Calculated properties

DFT-r2SCAN gives the MgZn2Se3 (11-20) surface (space group P3m1, trigonal) (8.1 Å film) a surface energy of 0.44 J/m².
DFT-PBEsol gives the (110) surface of Si3C (space group Imm2) (9.7 Å film) a surface energy of 1.53 J/m².
DFT-PBEsol gives the B20 RhSi (001) surface (9.4 Å film) (remark: doubtful: it includes the strain energy of another functional's geometry) a surface energy of 1.65 J/m².
RPBE gives the (001) surface of GeSiO4 (space group P21) (7.0 Å film) (remark: doubtful: it includes the strain energy of another functional's geometry) a surface energy of 1.33 J/m².
DFT-PBE predicts that the PbFCl-type SrFBr (100) surface (6.3 Å film) (remark: doubtful: it includes the strain energy of another functional's geometry) has a surface energy of 0.49 J/m².
PET-OMat-S (machine-learned potential) predicts that the Fe4CoNi2 (0001) surface (space group R-3m, rhombohedral) (5.7 Å film) has a surface energy of 2.16 J/m².
DFT (LDA) gives the Si3C2Ge (100) surface (space group Imm2, orthorhombic) (8.1 Å film) (remark: doubtful: it includes the strain energy of another functional's geometry) a surface energy of 1.78 J/m².
DFT-PBE predicts that the orthorhombic Bi2Se3 (001) surface (5.7 Å film) has a surface energy of 0.24 J/m².
MACE-MPA-0 (machine-learned potential) predicts that the Sr2HfSiO6 (110) surface (space group Fm-3m, cubic) (5.5 Å film) has a surface energy of 2.10 J/m².
DFT-r2SCAN predicts that the cuprite Cu2O (111) surface (9.8 Å film) (remark: doubtful: it includes the strain energy of another functional's geometry) has a surface energy of 0.95 J/m².
DFT-PBEsol predicts that the (11-20) surface of In3AlN4 (space group P3m1) (3.4 Å film) has a surface energy of 1.20 J/m².
DFT-PBEsol predicts that the (110) surface of delta′-Ti2N (space group I41/amd) (4.4 Å film) has a surface energy of 3.00 J/m².
PET-OMat-S (machine-learned potential) gives the Ba2PdO3 (010) surface (space group Immm, orthorhombic) (6.2 Å film) a surface energy of 0.86 J/m².
DFT-PBE gives the LaRhSi3 (100) surface (space group I4mm, tetragonal) (8.6 Å film) a surface energy of 1.13 J/m².
DFT-PBEsol gives the FeMnSSe (11-20) surface (space group R3m, rhombohedral) (7.0 Å film) (remark: doubtful) a surface energy of 0.59 J/m².
DFT-r2SCAN predicts that the (100) surface of ZrO2 (space group P42/nmc) (7.2 Å film) has a surface energy of 1.20 J/m². In experiments on ZrO2 (tetragonal, P42/nmc), the mean surface energy is 0.9 J/m² (nanostructure, surface enthalpy, nanocrystalline samples, area from XRD crystallite size, oxide melt solution calorimetry).